Simulation summary

At the HSE level, claudetite (As₂O₃) (space group P2₁/c) shows a calculated bandgap of 5.37 eV. In experiments on As2O3 (P21/c), the band gap is 4.0 eV (monoclinic).